Crystal & Space group & Case & experiment & Theory & Remark & Result \\
\hline
orthorhombic Ni$_{8}$Al$_{2}$P & Immm, orthorhombic & - & - & PBEsol & - & average volume per atom 11.1 Å³/atom \\
trigonal La$_{2}$Au$_{6}$Al & P-3m1, trigonal & - & - & MACE-MPA-0 (machine-learned potential) & without LO-TO splitting & maximum zone-center phonon frequency (no LO-TO splitting) 241 cm⁻¹ \\
orthorhombic Bi$_{2}$GeO$_{5}$ & Cmc2$_{1}$, orthorhombic & -1% biaxial strain in the (100) plane & - & r²SCAN & - & electron effective mass 0.51 m_0 \\
EuAgAl3 & I4mm & - & - & r²SCAN & without LO-TO splitting & maximum zone-center phonon frequency (no LO-TO splitting) 331 cm⁻¹ \\
zinc-blende MgSe & F-43m & +3.38% shear strain between [001] and [110] & unstrained MgSe (zinc blende, F-43m): band gap = 4.05 eV (300 K) & HISS+SOC & - & calculated minimum direct band gap 3.848 eV; hole effective mass (harmonic mean over directions) 0.555 m_0 \\
tetragonal NbPt$_{8}$ & I4/mmm, tetragonal & - & - & PBEsol & - & formation energy from the elements -0.39 eV atom⁻¹ \\
trigonal Li$_{2}$SrO$_{2}$ & P-3m1, trigonal & - & - & mBEEF & - & average volume per atom 12.0 Å³/atom \\
FeAuSb4 & P2/m & - & - & BEEF-vdW & - & density of states within about 0.2 eV of the Fermi energy 0.546 states/eV per atom \\
rhombohedral Co$_{6}$Al$_{2}$BC & R-3m, rhombohedral & - & - & HLE17 & - & magnetic moment per atom 0.50 Bohr magnetons per atom \\
monoclinic LaAlPAs & Cm, monoclinic & - & - & r²SCAN & - & average distance from the La site to its 4 nearest neighbors 2.973 Å \\
rhombohedral CrTi$_{2}$HfN$_{4}$ & R3m, rhombohedral & at 2 GPa & - & PBEsol+DMFT & - & largest paramagnetic-state d-shell local moment at long times 1.830 Bohr magnetons; max. d-shell μ$_{inst}$ 2.387 Bohr magnetons \\
tetragonal SmCr$_{2}$Si$_{2}$ & I4/mmm, tetragonal & - & - & PBEsol & - & average volume per atom 15.7 Å³/atom \\